First-principles data

InBi4Se7 [P-3m1], +2% biaxial strain in the (0001) plane / r²SCAN+D3(BJ) / energy relative to the unstrained cell: 4.438 meV/atom / mean in-plane stress, positive in tension: 1.317 GPa
Co2Ag2Ir3 [Cm, no. 8], biaxially strained by -0.8% in the (001) plane / SevenNet-0 (machine-learned potential) (remark: doubtful: it relaxed to a cell whose proportions differ from the given one's by over 8%) / energy relative to the unstrained cell: 0.464 meV/atom / mean in-plane stress, positive in tension: -0.639 GPa
rutile MgF2 [P42/mnm], +2% biaxial strain in the (110) plane / PBEsol / energy relative to the unstrained cell: 6.422 meV/atom / mean in-plane stress, positive in tension: 4.465 GPa
C4H20Cl6Ir2O6 [P-1, no. 2], uniaxial strain ∥ [100]: +3%, transverse dimensions constant / rVV10 / energy relative to the unstrained cell: 0.852 meV/atom / uniaxial stress, positive in tension: 0.770 GPa
CdO [Fm-3m, no. 225], biaxially strained by +1% in the (001) plane / r2SCAN / energy relative to the unstrained cell: 1.686 meV/atom / mean in-plane stress, positive in tension: 2.024 GPa / density of states within about 0.2 eV of the Fermi level: 0.054 states/eV per atom
PdNi5Te6Se2 [R3m], -1% biaxial strain in the (0001) plane / SevenNet-0 (machine-learned potential) / energy relative to the unstrained cell: 0.686 meV/atom / mean in-plane stress, positive in tension: -0.491 GPa
Fe2Pd3Pt2Ni [Amm2, no. 38], under uniaxial strain of -3% in the [010] direction / PBEsol (remark: doubtful) / energy relative to the unstrained cell: 11.50 meV/atom
ordered GaSc0.5Al1.5N2P [Cm, no. 8], (001)-plane biaxial strain: +2%, cell clamped out of plane / PBEsol / energy relative to the unstrained cell: 9.076 meV/atom / mean in-plane stress, positive in tension: 4.995 GPa
langasite-type La3Ga5SnO14, biaxially strained by -1% in the (0001) plane / PET-OMAD-S (machine-learned potential) / energy relative to the unstrained cell: 1.645 meV/atom / mean in-plane stress, positive in tension: -1.958 GPa
Hf5ZrSn2Ge [Amm2, no. 38], under uniaxial strain of -1.2% in the [010] direction / SevenNet-0 (machine-learned potential) / energy relative to the unstrained cell: 0.557 meV/atom / uniaxial stress, positive in tension: -0.688 GPa
3R-AgAlO2, under uniaxial strain of -0.8% in the [1-100] direction / PBEsol / energy relative to the unstrained cell: 0.613 meV/atom / uniaxial stress, positive in tension: -2.196 GPa
Ti4AgAl5 [P4/mmm, no. 123], under uniaxial strain of +0.8% in the [001] direction / EAM (force field) / energy relative to the unstrained cell: 0.132 meV/atom / uniaxial stress, positive in tension: 0.305 GPa